When the reaction O-Ni(C5H5)* + H2S → O-Ni(SH)* + CpH (co-reactant's ligand exchange; following O-H* + NiCp2 → O-Ni(C5H5)* + CpH; the grafted Ni is bonded to one O of the surface) on α-cristobalite SiO2(101) with 4.9 single silanols per nm² (1.63 nm² cell) is calculated with transition-state theory on rev-vdW-DF2//r2SCAN+rVV10 (remark: r2SCAN+rVV10 missed its lab check on barriers; a spin crossing wasn't calculated; the products lie above the transition state), the log10 of the gas-surface reaction rate in s⁻¹ per free site at a reactant gas pressure of 1 Torr and 100 °C is -0.9, the log10 of the gas-surface reaction rate in s⁻¹ per free site at a reactant gas pressure of 1 Torr and 200 °C is -0.4, the log10 of the gas-surface reaction rate in s⁻¹ per free site at a reactant gas pressure of 1 Torr and 300 °C is -0.1, the log10 of the gas-surface reaction rate in s⁻¹ per free site at a reactant gas pressure of 1 Torr and 400 °C is 0.1, the common logarithm of the rate constant in s⁻¹ for the adsorbed reactant to cross the barrier at 100 °C is 1.8 and the common logarithm of the rate constant in s⁻¹ for the adsorbed reactant to cross the barrier at 200 °C is 4.0. We ran PBEsol (partly with r2SCAN force constants) + T-matrix and Boltzmann transport on B replacing Hf in monoclinic HfO₂ in P2₁/c (1E20 defects/cm3 of charge +3, B shifted off its lattice site (interstitial-like, adjacent vacancy), no phonon scattering by carriers, single-mode RTA, 300 K) (remark: the same calculation in r2SCAN missed its lab check on dopants that give free carriers; the defect's scattering is probably a little low; the host's anharmonic force constants fit less well than usual) and found that its frequency up to which the spectral thermal conductivity integrates to 50% of κ_lat is 2.0 THz and its phonon MFP at 50% thermal conductivity accumulation is 34 nm. We ran rev-vdW-DF2 on the reaction Hf(CH3O)(MeCp)2N* + H* → Hf(MeCp)2N* + CH3OH* on Hf/N-terminated HfN(100) (remark: this method puts whole depositions too far uphill; an adsorbate's ring lies on the surface, and has nearly left its metal) and found that its reaction energy at infinite separation of the adsorbed species is 1.50 eV. We ran ωB97M-V//ωB97X-D3(BJ) on gaseous Mn(iPr-amd)2⁺ (cation of: bis(N,N'-diisopropylacetamidinato)manganese) and found that its spin degeneracy of the electronic ground state is 5. We ran B3LYP-D4/C-PCM on the aqueous oxidation of the Ge-Si bond of GeH(SiH3)(OH)-SiH3 (a cluster model of SiGe) by H2O2 with HF (3 further explicit waters, etchant at 1 mol/L, its parts already together, multistep oxidation) (remark: this method missed its lab check; ωB97M-V's barriers for Ge and SiGe are far above those from measured etch rates) and found that its G(top) − G(bottom) at 25 °C for the two points that set the ωB97M-V barrier is 63.8 kJ/mol. When an O atom (bonded to 2 Si at 1.61 to 1.62 Å with an angle of 132°; 4.5 Å from the defect's centre; 0.5 Å into the amorphous SiO2 from the interface) at In on Si's site with added H (charge 0; 3.2 Å into the Si from the interface) in a stack of SiO₂/Si(001) interface is calculated with HSE06 (remark: one small model of the interface), the IAO partial charge on O in the ground state is -0.90 e. When the reaction Al(N(CH3)2)3* → Al(N(CH3)2)2* + N(CH3)2* on Al-terminated θ-CuAl2(001) precovered with 2.2 acac per nm² (1.83 nm² cell, acac: acetylacetonate) is calculated with harmonic transition-state theory on r2SCAN+rVV10//rev-vdW-DF2 (remark: the same calculation in rev-vdW-DF2 missed its lab check on clean surfaces' barriers; the surface itself rearranges; the layer rearranges into a higher form than its reference, and a lower one may exist; the layer has a lower arrangement that the search missed; may be too fast, as any rise to the separated fragments isn't counted), the decadic logarithm of the forward rate coefficient in s⁻¹ at 200 °C is -3.6, the decadic logarithm of the forward rate coefficient in s⁻¹ at 300 °C is -0.7 and the decadic logarithm of the forward rate coefficient in s⁻¹ at 400 °C is 1.4. When the Si(NH₂)₂(OH)-NHSiH₃ + H₃PO₄ reaction in water (Si–N bond breaking, silicon nitride cluster model) (6 added explicit waters, c(etchant) = 1 mol/L, along the associative path) is calculated with LC-ωPBE-D3(BJ)/SMD//B3LYP-D4 (remark: this method missed its lab check), the complexation free energy at 25 °C (reactant complex minus separated reactants) is -17.2 kJ/mol, the G_rel of the 1st TS (forming Si–O bond, 25 °C, zero at separated reactants) is 12.4 kJ/mol, the free energy of intermediate 1 (adduct) at 25 °C with respect to the separated reactants is -31.1 kJ/mol, the Gibbs energy ΔG at 25 °C of transition state 2 (2 hydrogen transfers) referenced to infinitely separated reactants is -19.6 kJ/mol, the Gibbs free energy change from the separated reactants to the second intermediate, an adduct, at 25 °C is -64.3 kJ/mol and the TS3 free energy referenced to the free reactants (Si-O bond making, 25 °C) is -20.3 kJ/mol. When the complex formed by Al replacing Ga and Li replacing Ga in monoclinic Ga₂O₃ (charge -1, spin 1/2, on the Ga site with 4 O at a mean 1.84 Å and the Ga site with 6 O at a mean 2.00 Å, about C1 symmetry, nucleus: O with 2 Ga at 2.01 Å and 1 Li at 2.05 Å, with the most spin) is calculated with HSE06, the principal component of A(¹⁷O) with the smallest absolute value is 85.3 MHz, the principal component of A(¹⁷O) with the second-largest magnitude is 87.8 MHz, the ¹⁷O A-tensor eigenvalue of largest magnitude is -316 MHz and the core-polarisation term of the isotropic ¹⁷O HFCC is 115 MHz. When the intermediate in the aqueous cleavage of the Ge-Ge bond of GeH(GeH3)2-GeH3 (a cluster model of germanium) by water (helped by H3PO4) (3 further explicit waters, etchant at 1 mol/L, direct path with no adduct; at this point: with the bond broken and a new group on the center) is calculated with B3LYP-D4/C-PCM, the d(Ge–Ge) for the bond to the leaving group is 4.197 angstrom, the new Ge–O bond length is 1.937 angstrom and the angle between the newly bound group and the leaving group at the reaction center is 47 °. We ran ωB97X-D3(BJ) on the product complex of the gas-phase ligand exchange Rh(hfac)(CO)2 + Al(CH3)2Cl → RhCl(CO)2 + Al(hfac)(CH3)2 (singlet; hfac: hexafluoroacetylacetonate) and found that its Al-O bond distance (bond that forms during the reaction) is 1.88 angstrom and its Mayer bond order for the aluminum–oxygen bond established in the course of the reaction is 1.29. We ran r²SCAN on a free-standing 0.82 nm diameter [100] nanowire of HfSi2 in Cmcm (12 atoms per repeat, as Hf4Si8) (remark: this method missed its lab check on elements' work functions; partly reconstructed from the ideal cut) and found that its workfunction ϕ is 4.17 eV. We ran scalar-relativistic LDA on a free pair of neutral tantalum and lead atoms (most stable electronic state found, E = 0 for the dissociated atoms) (remark: not checked against measurements; lacks spin-orbit coupling, which matters here) and found that its interatomic potential at 2 Å is 1.637 eV, its interatomic potential at 2.2 Å is -1.756 eV and its interatomic potential at 2.4 Å is -2.956 eV. When an O atom (bonded to 1 In and 2 Ga; 3.63 Å from the defect) at an O vacancy with one H 2.4 Å away (charge -1; as H on metal; the missing O was bonded to 2 Ga and 1 Zn; the metals nearest to the vacant site are Zn at 1.4 Å, Ga at 1.4 Å, Ga at 2.0 Å, Zn at 3.4 Å and Zn at 3.7 Å) in a-InGaZnO₄ (cooling rate 3 K/ps) is calculated with HSE06 on r2SCAN geometries (remark: such values missed their lab check; a learned potential made the glass; it may ionize in a larger cell; metals trap two of the electrons, and in HSE06 such forms are almost never as stable as charge +1), the ¹⁷O C_Q is 5.44 MHz. We ran ωB97M-V/SMD//B3LYP-D4 on the aqueous-phase peracetic acid oxidation of the Ge-Si bond in a GeH₂F-SiH₃ cluster representing SiGe (3 extra explicit H2O, [etchant] = 1 M, multistep oxidation pathway) (remark: this method missed its lab check; ωB97M-V's barriers for Ge and SiGe are far above those from measured etch rates) and found that its electronic part (gas phase) of the Gibbs activation barrier at 25 °C is 27.6 kJ/mol, its continuum solvation contribution to the Gibbs energy of activation at 25 °C is 10.5 kJ/mol, its ZPE contribution to ΔG‡ at 25 °C is 1.2 kJ/mol, its thermal enthalpy component of the free energy barrier at 25 °C is -1.1 kJ/mol and its entropic contribution (−TΔS‡) to the Gibbs free energy of activation at 25 °C is 53.5 kJ/mol. When K replacing Si in CN₄Si₂ in Aea2 is calculated with r2SCAN with HSE06 band edges (remark: an unsure finite-size correction), the zero-phonon line (ZPL) for electron capture at q = -2 is 2.90 eV, the Franck–Condon relaxation energy on electron trapping by the -2 charge state is 0.96 eV, the mean energy of the phonons coupled to electron capture by a center of charge -2 is 100 meV, the lower bound on the Huang–Rhys factor S for electron capture in charge state -2 is 9.6, the configuration-coordinate crossing-point barrier for electron capture by the -2 charge state is 0.98 eV and the PL FWHM (300 K, electron capture, initial charge -2) is 0.75 eV. When the recoil ejection of NH3 from the surface of β-Si₃N₄(0001) with surface densities of 6.0 nm⁻² NH₂ and 6.0 nm⁻² NH, further modified by 1.3 nm⁻² of added HF (0 K, 1.50 nm² cell, one trajectory, 0.4487 eV kick of NH₃ as one unit along the outward surface normal, not covalently bound, N 0.64 Å beneath the topmost atom) is calculated with r2SCAN molecular dynamics (remark: may be off, as the trajectory didn't conserve energy well), the surface-normal KE of NH₃ at 23.8 fs is 0.39 eV, the surface-normal KE of NH₃ at 49.3 fs is 0.29 eV and the surface-normal KE of NH₃ at 79.3 fs is 0.21 eV. When the band of the bend of CH bonded to two C and Hf (mixed with the C-C stretch of CH bonded to two C and Hf; the highest in wavenumber of 6 such; 2 modes per cell) at the reacting site after the step Si-H* + HfCp(NMe2)3 → Si-Hf(C5H5)(NMe2)2* + HNMe2 on dimerized Si(100) slab (2×1 reconstruction, one terminal H per dimer atom) (1.2 nm² supercell) is calculated with rev-vdW-DF2 (remark: not checked against measurements; the product may have lower forms), the infrared intensity per cell for polarization perpendicular to the surface is 5.0 km/mol. When a Ga atom (bonded to 4 O at 1.83 to 1.91 Å) in a-Ga-Zn-O (cation ratio Ga:Zn = 2:1) (quenched structure 8, no defects) is calculated with r2SCAN with semicore states (remark: such values missed their lab check; a learned potential made the glass), the ⁷¹Ga quadrupole coupling C_Q (eQV_zz/h) is 24.2 MHz. When Br diffusing interstitially in NTi₂ in P4₂/mnm (highest-energy transition state of 3D migration, Br with 6 Ti and 3 N neighbors, host N off-site) is calculated with r²SCAN (remark: rough, from a coarse k-mesh), the V_rel is 22.6 Å³. When an O atom (of a hydroxyl; neighbours In at 2.22 Å (which has 5 O), In at 2.26 Å (5 O), In at 2.27 Å (6 O); H at 1.002 Å; 1.0 Å from the defect) at interstitial H (charge +1; as a hydroxyl; nearest metals In at 2.5 Å, In at 2.6 Å, In at 2.7 Å, In at 2.8 Å and Zn at 2.9 Å) in a-In-Zn-O (cation ratio In:Zn = 5:1) is calculated with r2SCAN with a full core hole (remark: such values missed their lab check; a learned potential made the glass), the shift in the O K-edge absorption threshold with respect to the same atom without the defect is 1.55 eV and the shift in the center of gravity of the O K-edge absorption relative to the same atom without the defect is 1.33 eV. We ran transition-state theory on RPBE with PBEsol's prefactor on a single Pd atom adsorbed at a close-packed step of Rh(100) (remark: the same calculation in r2SCAN+rVV10 missed its lab check on barriers; the prefactor is assumed, and may be tenfold off) and found that its exchange-mediated step-descent rate per path, 25 °C is 1.3e-09 s⁻¹, its exchange-mediated step-descent rate per path, 100 °C is 2.6e-05 s⁻¹, its exchange-mediated step-descent rate per path, 250 °C is 2.0 s⁻¹ and its exchange-mediated step-descent rate per path, 400 °C is 1000 s⁻¹. We ran PBEsol on r2SCAN geometries on an interstitial Ti atom in organosilicate glass (SiCOH) with a single methyl group per Si (charge q = +1, average of all cells) (remark: not checked against measurements; the glass is a bond-switching model; a saddle is unconfirmed; an electronic state is unsure; a lower path may be missing) and found that its migration barrier over 10 Å from the lowest-energy site is 1.80 eV. When Rh migration by the vacancy mechanism in TiSi in Pnma (on Ti's site, paired with a vacancy of Ti, axes b < c < a) is calculated with optB86b-vdW on r2SCAN geometries (remark: the same calculation in r2SCAN missed its lab check), the activation energy of diffusion at a fixed vacancy concentration is 2.73 eV. We ran HSE06 (partly with r2SCAN force constants) + T-matrix on As replacing B in c-BP (charge state +1, 1 unpaired electron) (remark: not checked against measurements; leaves out scattering by the defect's spin or reorientation; from a small supercell, whose images affect the defect strongly) and found that its first (lowest) phonon-scattering resonance frequency, from phase shifts, whether sharp or broad is 4.1 THz. We ran binary-encounter-Bethe (BEB) theory on G0W0 levels//ωB97X-D3(BJ) on gaseous ZrO (name: zirconium monoxide) (remark: not checked against measurements; a ground state's spin is unsure; spin-contaminated) and found that its total electron-impact ionization cross section at 50 eV is 7.57 Å², its total electron-impact ionization cross section at 70 eV is 7.63 Å², its total electron-impact ionization cross section at 100 eV is 7.23 Å², its total electron-impact ionization cross section at 200 eV is 5.64 Å², its total electron-impact ionization cross section at 500 eV is 3.30 Å² and its total electron-impact ionization cross section at 1000 eV is 2.00 Å². We ran ωB97M-V//r2SCAN+rVV10 on the reaction Zr* + 4 F* + C2H6(g) → Zr vacancy + ZrF3(C2H5)(g) + HF(g) at a top Zr atom (originally bonded to 6 F) on amorphous ZrF4 (1.39 nm² cell) (remark: r2SCAN+rVV10 missed its lab check on which materials etch; one site of one small amorphous model) and found that its overall reaction energy per atom removed is 5.38 eV. We ran HISS on an As vacancy close to the interface between Al₂O₃ and the cation-terminated (001) surface of In₀.₅Ga₀.₅As (7.9 Å into In₀.₅Ga₀.₅As from interface 1 (cation-terminated top (001) face of In₀.₅Ga₀.₅As, in contact with Al₂O₃)) (remark: one site in one model; one charge is only metastable; the defect moves or rebonds away from this site; the same calculation in HSE06 missed its lab check) and found that its -1/-3 trap level above the In₀.₅Ga₀.₅As valence band edge is 1.27 eV and its -2/-3 trap level above the In₀.₅Ga₀.₅As valence band edge is 1.14 eV. We ran HISS on oxygen-vacancy–selenium complex near the interface of an amorphous SiO₂ film on amorphous InGaZnO₄ (0.8 Å into the a-InGaZnO₄ from interface 1) (remark: one site in one model; a metastable level in HSE06; the glass itself may hold the carrier; the same calculation in HSE06 missed its lab check) and found that its (+2/+1) charge transition level above the VBM of amorphous InGaZnO₄ is 2.73 eV. When the aqueous cleavage of the Ge-O bond of Ge(OGeH3)2(OH)-OGeH3 (a cluster model of GeO2) by H3PO4 (3 further explicit waters, etchant at 1 mol/L, associative path) is calculated with B3LYP-D4/C-PCM (remark: this method missed its lab check), the G(top) − G(bottom) at 25 °C for the two points that set the ωB97M-V barrier is 20.7 kJ/mol. We ran DD-PBE0 on HSE06 geometries on the complex formed by Be replacing Ga and P replacing N in GaN (charge 0, spin 1/2, about Cs symmetry, nucleus: N with 1 Be at 1.74 Å and 3 Ga at 1.94 to 1.97 Å, 3.02 Å from the atom with the most spin) (remark: the sign means little, as η is near 1) and found that its ¹⁴N nuclear quadrupole coupling constant is -0.84 MHz. When acetic acid adsorbed on AlN(0001), with OH on three in four of the top Al atoms and H2O on the rest (coverage 1.00 per nm², reacted: split into C2H3O2 (on Al) and H (on O), 1 O-H bond opened) is calculated with RPBE-D3//r2SCAN+rVV10 (remark: not checked against measurements; the slab has an unscreened polarization field; the surface is metastable, as it has a lower form; other products may be lower), the adsorption energy of the reacted state relative to the gas-phase molecule (negative if exothermic) is -0.79 eV.